Simulation summary

formula	space group	system	method	remark	result
TS2 for cleavage of the Ge–O bond of the GeO model cluster Ge(OH)-OGeOH by HCl in water	-	3 further explicit waters, etchant at 1 mol/L, its parts already together, associative path; at this point: H transfer	ωB97M-V/SMD//B3LYP-D4	-	Ge-O WBO (bond to leaving group) 0.82; partial charge on the central Ge from IAO population analysis 0.90 e; IAO charge on the leaving O -0.91 e
amorphous gallium-zinc oxide (5:1 Ga:Zn)	-	O atom (bonded to 2 Ga and 1 Zn; 3.07 Å from the defect) at interstitial H (charge -1; as a hydroxyl; nearest metals Ga at 2.4 Å, Ga at 2.5 Å, Ga at 2.5 Å, Ga at 2.6 Å and Zn at 2.6 Å)	r2SCAN	not checked against measurements; a learned potential made the glass; metals trap two of the electrons; includes a lasting rearrangement of the glass; without the cell's charged background, about 0.2 eV higher per unit of positive charge; with the core hole its sign may differ	initial-state ΔBE(O 1s) vs. the O mean in the defect-free film -0.47 eV; initial-state O 1s core-level shift (CLS) from the same atom's binding energy in the pristine structure -0.07 eV
GaP (110) surface, otherwise clean	-	reaction C2H5* → C2H5(g) (desorption of a radical) at a surface Ga atom, next to an unterminated P atom, 1.25 nm² supercell	RPBE//r²SCAN+rVV10	not checked against measurements	desorption energy 0.62 eV
β-Si3N4(0001) with 6.0 NH2 and 6.0 NH per nm²	-	reaction N-H* + V(NMe2)4 → N-V(NMe2)3* + HNMe2 (first ligand exchange), 1.50 nm² cell	HSE06-D3(BJ)//r²SCAN+rVV10	not checked against measurements	ΔE_ads before reaction (negative if bound) -0.69 eV; net reaction energy including product desorption, from separated reactants to separated products -0.29 eV; reaction energy ΔE, separated reactants → separated products, at the most favorable site found -0.39 eV; E_rxn with the gaseous product still adsorbed, relative to the separated reactants 0.57 eV
H-covered diamond(001)-2×1	-	reaction NH2(g) + H* → NH3(g) (abstraction by a radical) at a surface C atom, 1.01 nm² cell	r²SCAN+rVV10	-	zero-point vibrational energy (ZPVE) correction to the barrier height, measured from the adsorbed state -0.08 eV; difference in zero-point energy between the transition state and the separated reactants -0.04 eV; zero-point energy correction to the adsorption energy before reaction 0.05 eV; change in zero-point energy from the separated reactants to the separated products 0.07 eV
a single F adatom on Au(111)	-	-	PBEsol	not checked against measurements	adsorption energy relative to the free atom (negative = bound) -3.184 eV
m-ZrO2	-	complex of substitutional Si on the Zr site and substitutional Ti on the Zr site, charge +1, spin 1/2, about C1 symmetry, nucleus: O with 1 Si at 1.67 Å and 2 Zr at 2.46 to 2.64 Å, 2.14 Å from the atom with the most spin	PBEsol on HSE06 geometries	a lower, rearranged state exists	isotropic ¹⁷O hyperfine constant A_iso -52.1 MHz; electron–nuclear dipolar coupling constant T for ¹⁷O (A∥ = A_iso + 2T) -62.0 MHz; ¹⁷O NQCC 6.21 MHz; spin density integrated over the atom's Voronoi cell 0.393 electrons
bixbyite In2O3	Ia-3	Ti on In's site next to a vacancy of In, on the In site with 6 O neighbours at a mean 2.18 Å and the In site with 6 O neighbours at a mean 2.19 Å, net spin 2 μB at charge +2 and 1 μB at charge +1	DD-r²SCAN	the same atoms are lower as another defect; the host also self-traps holes; such barriers missed their lab check, and real ones can be far lower	Marcus barrier for hole capture in charge state +1 0.00 eV